Simulation summary

amorphous InGaZnO$_4$, O atom (bonded to 1 In and 2 Ga; 3.54 Å from the defect) at interstitial H (charge +1; as a hydroxyl; nearest metals Zn at 2.5 Å, Ga at 2.5 Å, In at 2.6 Å, In at 3.4 Å and In at 3.4 Å) / r2SCAN meta-GGA (remark: not checked against measurements; a learned potential made the glass; without the cell's charged background, about 0.2 eV higher per unit of positive charge; with the core hole its sign may differ) / initial-state chemical shift of the O 1s binding energy from its mean in the defect-free film 0.03 eV / O 1s binding energy shift in the initial-state approximation, relative to the same atom without the defect 0.26 eV
hydrogen interstitial (H_i) in a-In-Ga-Zn-O with In:Ga:Zn = 10:1:1, mean across sites / DD-PBE0 (remark: a learned potential made the glass; not checked against measurements; some of its traps are shallow in r2SCAN, and may ionise in a larger cell) / relative energy of OH beside two trapped electrons with respect to the hydride (q = -1) -0.36 eV
one nitrogen atom incorporated on the iridium sublattice of IrSi at 0.8 Å below the silicon-terminated (011) face, unit cell with b < a < c, N leaves the site during geometry optimization / r²SCAN+rVV10 on rescaled rev-vdW-DF2 geometries (remark: the same calculation in rev-vdW-DF2 missed its lab check on pure metals; run without spin, though it may be magnetic; reference state: a whole plane shifted sideways, so it may depend on the slab's size) / E$_{segr}$ from a like site at 3.5 Å depth to this site (negative if exothermic) -0.06 eV
reaction Al(C2H5)(Cp)* → Al(Cp)* + C2H5* on Al-terminated RuAl(100) / optB88-vdW//rev-vdW-DF2 (remark: the same calculation in rev-vdW-DF2 missed its lab check) / activation energy from the adsorbed reactant 0.63 eV
gaseous MoMeF3, name: trifluoro(methyl)molybdenum / binary-encounter-Bethe (BEB) theory on Hartree-Fock orbitals with an ωB97M-V threshold (remark: not checked against measurements; Hartree-Fock's electronic state may differ from DFT's) / σ$_{max}$ (total electron-impact ionization) 9.65 Å² / electron energy at the ionization cross section maximum 100 eV
gaseous TaClBr2⁺, doublet, cation of: dibromochlorotantalum / ωB97X-D3(BJ) / distance between Ta and Cl 2.204 Å / r(Ta-Br) (center to ligand) 2.341 Å / bond angle ∠(Br–Ta–Br) 120 deg / bond angle ∠(Br–Ta–Cl) 120 deg
Ru(0001) clean surface, reaction Cl* + SiMe3* → SiMe3Cl (ligand's removal by a reducing agent's fragment; following SiMe3Cl → SiMe3* + Cl*; the grafted Si is bonded to three Ru of the surface), 1.01 nm² simulation cell / RPBE//r²SCAN+rVV10 (remark: not checked against measurements; a higher saddle may lie on the way; a lower path may exist) / activation barrier 1.40 eV / reverse reaction barrier relative to the adsorbed product state 0.92 eV / overall kinetic barrier for reaction and desorption (largest cumulative climb between any state and a later one) 1.40 eV
Si$_3$N$_4$/GaN stack with interfaces on the polar GaN faces, Si atom (bonded to 2 N at 1.80 to 1.98 Å and 1 Si at 2.34 Å; 1.4 Å from the defect's centre; 4.2 Å into the amorphous Si3N4 from the interface at the Ga face (0001) of GaN) at an N vacancy (charge -1; 5.1 Å into the amorphous Si3N4 from the interface at the Ga face (0001) of GaN) in a stack / PBEsol ΔSCF on HSE06 geometries (remark: atoms' shifts narrowly missed their lab check; one small model of the interface; includes a wider rearrangement of the stack; the frozen core made Si's shifts 12% too large in test molecules; not converged with the cell's size) / ΔBE (Si 2p, same atom, with defect minus without) -2.69 eV / ΔE$_B$^initial(Si 2p) vs. the same atom without the defect -2.23 eV